Task: estimate the HSE12s result for cobalt at the chromium position (12-fold site) in LaCrOSe2 (space group C2/m) (sublattice concentration 1/6).
Answer: net spin magnetization integrated over the cell 15.5 μ_B and maximum spin magnetic moment on a single atom 3.156 μ_B

Q: What does r²SCAN give for vanadium at the scandium position (site 1 of 2) in Sc2S3 (space group Fddd) (sublattice concentration 1/16)?
A: The net spin magnetization integrated over the cell is 2 μ_B and the maximum spin magnetic moment on a single atom is 1.784 μ_B.

Task: estimate the PBEsol result for lead at the bismuth position (site 2 of 2) in SrBi2HfO6 (space group R3) (sublattice concentration 1/6).
Answer: net spin magnetization integrated over the cell 1 μ_B and maximum spin magnetic moment on a single atom 0.147 μ_B

Q: What does r2SCAN+rVV10 give for vanadium at the molybdenum position in 2H-MoSe2 (25% V substitution)?
A: The net spin magnetization integrated over the cell is 0.987 μ_B and the maximum spin magnetic moment on a single atom is 1.099 μ_B.

Task: estimate the PBEsol result for a neutral Cl vacancy in a sheet of CoAlCl6 (32-atom cell).
Answer: net spin magnetization integrated over the cell 1 μ_B and maximum spin magnetic moment on a single atom 0.910 μ_B

Task: estimate the r²SCAN result for gallium at the zinc position in ZnAu2F8 (space group P21/c) (sublattice concentration 1/4).
Answer: net spin magnetization integrated over the cell 0.999 μ_B and maximum spin magnetic moment on a single atom 0.116 μ_B

Task: estimate the vdW-DF-cx result for a neutral Ag vacancy in SrAg6F8 (space group R-3) (30-atom cell).
Answer: net spin magnetization integrated over the cell 0.973 μ_B and maximum spin magnetic moment on a single atom 0.162 μ_B

Q: What does PBEsol give for Ge substituting for As in CaMgAsO4F (space group C2/c) (1 in 4)?
A: The net spin magnetization integrated over the cell is 1 μ_B and the maximum spin magnetic moment on a single atom is 0.391 μ_B.

Task: estimate the PBEsol result for calcium at the scandium position (site 1 of 2) in Sc2TiO5 (space group Cmc21) (sublattice concentration 1/12).
Answer: net spin magnetization integrated over the cell 1 μ_B and maximum spin magnetic moment on a single atom 0.438 μ_B

Task: estimate the PBEsol result for a neutral O vacancy (3-fold site) in Sc6ReO12 (space group R-3) (38-atom cell) (remark: doubtful: the cell isn't fully relaxed).
Answer: net spin magnetization integrated over the cell 4 μ_B and maximum spin magnetic moment on a single atom 1.052 μ_B

Q: What does PBEsol give for K8BC7 (space group P1) (middle pair)?
A: The net spin magnetization integrated over the cell is 2 μ_B, the maximum spin magnetic moment on a single atom is 0.168 μ_B and the pairwise interaction energy ΔE_int (positive = repulsive) is -0.007 eV.

Q: What does r2SCAN+D4 give for oxygen at the fluorine position in Hg3S2F2 (space group I213) (12.5% O substitution)?
A: The net spin magnetization integrated over the cell is 1 μ_B and the maximum spin magnetic moment on a single atom is 0.587 μ_B.